{"compound": "C16H16Ag2F6N2O6S4", "space_group": "P-1, no. 2", "method": "r2SCAN+rVV10", "E_form [eV atom⁻¹]": -0.51}